crystal  symmetry  theory  remark  heat of formation [eV/atom]
Br<sub>2</sub>CoCrS<sub>2</sub>  P2<sub>1</sub>/m, no. 11  vdW-DF  doubtful: it includes the strain energy of another functional's geometry  -0.8
Mg2Zn2Sn3HgTe8  C2  PET-OMAD-S (machine-learned potential)  -  -0.3
CdO<sub>3</sub>Zn<sub>2</sub>  Cc, no. 9  BEEF-vdW  doubtful: it includes the strain energy of another functional's geometry  -1.3
AsCa<sub>2</sub>GaGe  P2<sub>1</sub>/m, no. 11  HSE  doubtful: it includes the strain energy of another functional's geometry  -0.7
Nb<sub>2</sub>PdS<sub>6</sub>  C2/m, no. 12  optB88-vdW  doubtful: it includes the strain energy of another functional's geometry  -1.0
As<sub>2</sub>Ga<sub>6</sub>NP<sub>2</sub>Sb  Pm, no. 6  HSE  doubtful: it includes the strain energy of another functional's geometry  -0.3
AuGaZr  Pnma, no. 62  PET-OMat-S (machine-learned potential)  -  -0.6
AgAl<sub>4</sub>IrNiPt  Amm2, no. 38  GGA-PBEsol  -  -0.6
SrCuO4  P-1  r²SCAN  -  -1.3
Fe<sub>3</sub>Ga<sub>2</sub>  R-3m, no. 166  GGA-PBEsol  -  -0.1
Ba<sub>2</sub>Ga<sub>2</sub>GeSb<sub>6</sub>Sn  Pm, no. 6  GAM  -  -0.2
AgAuMn  I4mm, no. 107  r²SCAN  doubtful: it includes the strain energy of another functional's geometry  -0.2
Al<sub>3</sub>CoCu<sub>2</sub>LiScZr  Pm, no. 6  GGA-PBEsol  -  -0.3
Ti4Nb2Ni9  Cm  PET-OMat-S (machine-learned potential)  -  -0.3
Ca3Nb3Ir6AlZn2  F222  r2SCAN+SOC  -  -0.6
MnNi<sub>2</sub>O<sub>9</sub>Sr<sub>3</sub>  P-3m1, no. 164  HSE  doubtful: it includes the strain energy of another functional's geometry  -1.7